First-principles data

a-InGaZnO$_4$ (low density, 4.75 g/cc), In atom (bonded to 5 O; to 4 O without the defect; 2.65 Å from the defect) at interstitial H (charge -1; as a hydroxyl; nearest metals Zn at 2.4 Å, In at 2.7 Å, In at 2.8 Å, Zn at 2.9 Å and In at 2.9 Å) by r2SCAN (remark: not checked against measurements; a learned potential made the glass; metals trap two of the electrons, and in HSE06 such forms are almost never as stable as charge +1; includes a lasting rearrangement of the glass; without the cell's charged background, about 0.2 eV higher per unit of positive charge; with the core hole its sign may differ) => initial-state In 1s core-level binding energy shift relative to the In average in the defect-free film 0.00 eV, In 1s binding energy shift without final-state effects, relative to the same atom in the absence of the defect -0.22 eV
In-Ga-Zn oxide (amorphous, 4:1:1 metal atomic ratio), In atom (bonded to 5 O; 3.78 Å from the defect) at an O vacancy holding one H (charge +1; as H on metal; the missing O was bonded to 3 In and 1 Ga; nearest metals In at 2.2 Å, In at 2.3 Å, Zn at 2.8 Å, In at 2.8 Å and Ga at 3.3 Å) by r2SCAN (remark: not checked against measurements; a learned potential made the glass; without the cell's charged background, about 0.2 eV higher per unit of positive charge; with the core hole its sign may differ) => initial-state In 1s core-level binding energy shift relative to the In average in the defect-free film 0.12 eV, In 1s binding energy shift without final-state effects, relative to the same atom in the absence of the defect 0.01 eV
amorphous In-Zn-O with In:Zn = 1:1, In atom (bonded to 6 O; to 5 O without the defect; 2.61 Å from the defect) at interstitial H (charge -1; as a hydroxyl; nearest metals Zn at 2.2 Å, Zn at 2.4 Å, In at 2.6 Å, In at 2.6 Å and In at 2.7 Å) by r2SCAN (remark: not checked against measurements; a learned potential made the glass; metals trap two of the electrons, and in HSE06 such forms are almost never as stable as charge +1; includes a lasting rearrangement of the glass; without the cell's charged background, about 0.2 eV higher per unit of positive charge; with the core hole its sign may differ) => initial-state In 1s core-level binding energy shift relative to the In average in the defect-free film 0.37 eV, In 1s binding energy shift without final-state effects, relative to the same atom in the absence of the defect 0.06 eV
In$_2$O$_3$ (amorphous), In atom (neighbours O at 2.05, 2.14, 2.15, 2.35 and 2.55 Å; H at 1.84 Å; nearest metal In at 3.18 Å; 1.84 Å from the defect) at interstitial H (charge -1; as H on metal; nearest metals In at 1.8 Å, In at 2.0 Å, In at 2.8 Å, In at 3.2 Å and In at 3.3 Å) by r2SCAN (remark: not checked against measurements; a learned potential made the glass; usually not the lowest form at this charge; without the cell's charged background, about 0.2 eV higher per unit of positive charge; with the core hole its sign may differ) => initial-state In 1s core-level binding energy shift relative to the In average in the defect-free film 0.20 eV, In 1s binding energy shift without final-state effects, relative to the same atom in the absence of the defect -0.19 eV
In-Ga-Zn oxide (amorphous, 1:4:1 metal atomic ratio), In atom (bonded to 5 O; 2.84 Å from the defect) at an O vacancy (charge +2; the missing O was bonded to 3 Ga; nearest metals Ga at 1.8 Å, Ga at 2.1 Å, Ga at 2.3 Å, In at 2.8 Å and Ga at 3.3 Å) by r2SCAN (remark: not checked against measurements; a learned potential made the glass; includes a lasting rearrangement of the glass; without the cell's charged background, about 0.2 eV higher per unit of positive charge; with the core hole its sign may differ) => initial-state In 1s core-level binding energy shift relative to the In average in the defect-free film 0.28 eV, In 1s binding energy shift without final-state effects, relative to the same atom in the absence of the defect 0.58 eV
In-Ga-Zn oxide (amorphous, 3:1:1 metal atomic ratio), In atom (with a share of the trapped electrons; neighbours O at 2.14, 2.21 and 2.26 Å; nearest metal Ga at 3.13 Å; 1.3 Å from the defect) at an O vacancy (charge 0; the missing O was bonded to 2 In and 1 Zn; nearest metals In at 1.3 Å, In at 2.2 Å, Zn at 2.8 Å, Ga at 3.2 Å and In at 3.5 Å) by r2SCAN (remark: not checked against measurements; a learned potential made the glass; includes a lasting rearrangement of the glass; with the core hole its sign may differ) => initial-state In 1s core-level binding energy shift relative to the In average in the defect-free film 0.49 eV, In 1s binding energy shift without final-state effects, relative to the same atom in the absence of the defect 0.86 eV
In-Ga-Zn oxide (amorphous, 5:1:6 metal atomic ratio), In atom (neighbours O at 2.02, 2.05, 2.13 and 2.13 Å; nearest metal Zn at 3.04 Å; 2.29 Å from the defect) at an O vacancy (charge +2; the missing O was bonded to 1 In, 1 Ga and 2 Zn; nearest metals Zn at 2.0 Å, Ga at 2.1 Å, In at 2.3 Å, Zn at 2.8 Å and Zn at 3.0 Å) by r2SCAN (remark: not checked against measurements; a learned potential made the glass; without the cell's charged background, about 0.2 eV higher per unit of positive charge; with the core hole its sign may differ) => initial-state In 1s core-level binding energy shift relative to the In average in the defect-free film 0.61 eV, In 1s binding energy shift without final-state effects, relative to the same atom in the absence of the defect 0.97 eV
In-Ga-Zn oxide (amorphous, 2:1:2 metal atomic ratio), In atom (bonded to 5 O; 3.08 Å from the defect) at interstitial H (charge -1; as a hydroxyl; nearest metals Zn at 2.5 Å, In at 2.7 Å, Ga at 2.7 Å, Ga at 2.9 Å and Ga at 3.0 Å) by r2SCAN (remark: not checked against measurements; a learned potential made the glass; it may ionize in a larger cell; metals trap two of the electrons, and in HSE06 such forms are almost never as stable as charge +1; includes a lasting rearrangement of the glass; without the cell's charged background, about 0.2 eV higher per unit of positive charge; with the core hole its sign may differ) => initial-state In 1s core-level binding energy shift relative to the In average in the defect-free film -0.31 eV, In 1s binding energy shift without final-state effects, relative to the same atom in the absence of the defect -0.10 eV
amorphous In-Ga-Zn oxide (In:Ga:Zn = 2:1:1), In atom (bonded to 5 O; 2.57 Å from the defect) at an O vacancy holding one H (charge +1; as H on metal; the missing O was bonded to 2 In and 2 Zn; nearest metals Zn at 1.8 Å, Zn at 2.0 Å, In at 2.3 Å, In at 2.6 Å and Ga at 3.4 Å) by r2SCAN (remark: not checked against measurements; a learned potential made the glass; without the cell's charged background, about 0.2 eV higher per unit of positive charge; with the core hole its sign may differ) => initial-state In 1s core-level binding energy shift relative to the In average in the defect-free film 0.45 eV, In 1s binding energy shift without final-state effects, relative to the same atom in the absence of the defect 0.31 eV
In-Ga-Zn oxide (amorphous, 3:2:1 metal atomic ratio), In atom (bonded to 6 O; 3.96 Å from the defect) at interstitial H (charge -1; as H on metal; nearest metals In at 1.9 Å, In at 2.0 Å, Ga at 2.8 Å, Ga at 3.0 Å and In at 3.5 Å) by r2SCAN (remark: not checked against measurements; a learned potential made the glass; the structure isn't a minimum in HSE06; usually not the lowest form at this charge; without the cell's charged background, about 0.2 eV higher per unit of positive charge; with the core hole its sign may differ) => initial-state In 1s core-level binding energy shift relative to the In average in the defect-free film 0.00 eV, In 1s binding energy shift without final-state effects, relative to the same atom in the absence of the defect 0.04 eV
amorphous In-Ga-O with In:Ga = 1:1, In atom (bonded to 6 O; 2.72 Å from the defect) at interstitial H (charge +1; as a hydroxyl; nearest metals Ga at 2.5 Å, Ga at 2.6 Å, In at 2.7 Å, In at 3.0 Å and In at 3.0 Å) by r2SCAN (remark: not checked against measurements; a learned potential made the glass; without the cell's charged background, about 0.2 eV higher per unit of positive charge; with the core hole its sign may differ) => initial-state In 1s core-level binding energy shift relative to the In average in the defect-free film 0.00 eV, In 1s binding energy shift without final-state effects, relative to the same atom in the absence of the defect 0.41 eV
In-Ga-Zn oxide (amorphous, 10:1:1 metal atomic ratio), In atom (with a share of the trapped electrons; neighbours O at 2.08, 2.13, 2.20 and 2.24 Å; nearest metal Zn at 2.85 Å; 2.09 Å from the defect) at an O vacancy (charge 0; the missing O was bonded to 3 In; nearest metals In at 2.0 Å, In at 2.1 Å, In at 2.3 Å, In at 2.9 Å and Zn at 3.2 Å) by r2SCAN (remark: not checked against measurements; a learned potential made the glass; it may ionize in a larger cell; with the core hole its sign may differ) => initial-state In 1s core-level binding energy shift relative to the In average in the defect-free film 0.47 eV, In 1s binding energy shift without final-state effects, relative to the same atom in the absence of the defect 0.33 eV
amorphous In-Zn-O with In:Zn = 1:3, In atom (bonded to 5 O; 3.27 Å from the defect) at interstitial H (charge -1; as a hydroxyl; nearest metals Zn at 2.2 Å, Zn at 2.4 Å, Zn at 2.4 Å, In at 2.6 Å and Zn at 2.7 Å) by r2SCAN (remark: not checked against measurements; a learned potential made the glass; it may ionize in a larger cell; metals trap two of the electrons, and in HSE06 such forms are almost never as stable as charge +1; includes a lasting rearrangement of the glass; without the cell's charged background, about 0.2 eV higher per unit of positive charge; with the core hole its sign may differ) => initial-state In 1s core-level binding energy shift relative to the In average in the defect-free film 0.11 eV, In 1s binding energy shift without final-state effects, relative to the same atom in the absence of the defect -0.07 eV
In-Ga-Zn oxide (amorphous, 3:1:2 metal atomic ratio), In atom (bonded to 4 O; to 6 O without the defect; 2.50 Å from the defect) at interstitial H (charge +1; as a hydroxyl; nearest metals In at 2.5 Å, Zn at 2.5 Å, Zn at 2.5 Å, Ga at 2.7 Å and Ga at 3.0 Å) by r2SCAN (remark: not checked against measurements; a learned potential made the glass; without the cell's charged background, about 0.2 eV higher per unit of positive charge; with the core hole its sign may differ) => initial-state In 1s core-level binding energy shift relative to the In average in the defect-free film 0.06 eV, In 1s binding energy shift without final-state effects, relative to the same atom in the absence of the defect 0.36 eV
amorphous In-Zn oxide (In:Zn = 5:1), In atom (bonded to 6 O; 2.55 Å from the defect) at interstitial H (charge -1; as a hydroxyl; nearest metals Zn at 2.1 Å, In at 2.5 Å, In at 2.5 Å, In at 2.6 Å and In at 3.2 Å) by r2SCAN (remark: not checked against measurements; a learned potential made the glass; it may ionize in a larger cell; metals trap two of the electrons, and in HSE06 such forms are almost never as stable as charge +1; without the cell's charged background, about 0.2 eV higher per unit of positive charge; with the core hole its sign may differ) => initial-state In 1s core-level binding energy shift relative to the In average in the defect-free film -0.08 eV, In 1s binding energy shift without final-state effects, relative to the same atom in the absence of the defect 0.05 eV
In-Ga-Zn oxide (amorphous, 1:1:4 metal atomic ratio), In atom (bonded to 6 O; 3.87 Å from the defect) at an O vacancy (charge 0; the missing O was bonded to 1 In and 3 Zn; nearest metals Zn at 1.5 Å, Zn at 1.7 Å, In at 1.9 Å, Zn at 2.5 Å and Zn at 3.6 Å) by r2SCAN (remark: not checked against measurements; a learned potential made the glass; with the core hole its sign may differ) => initial-state In 1s core-level binding energy shift relative to the In average in the defect-free film -0.33 eV, In 1s binding energy shift without final-state effects, relative to the same atom in the absence of the defect -0.04 eV